Calculated properties

Q: What does HSE give for the (10-10) surface plane of Sc7BCl12 (R3) (terminated by Cl over Cl, Cl (out of ScCl), Sc, Cl, Sc, Cl, ScCl and ScB, from the bulk band edges)?
A: The electron affinity is 3.42 eV.